Compound  Functional  Remark  Distance to the nearest Te atom (at the easiest hop's saddle) [Å]  Height above the clean surface's outermost atom (at the easiest hop's saddle) [Å]  Bader charge (at the easiest hop's saddle) [e]  Magnitude of its Hirshfeld spin moment (at the easiest hop's saddle) [μB]
a single Nb adatom on monolayer MoTe2  r2SCAN+rVV10  the program warned about an electronic state  2.72  2.05  0.50  3.66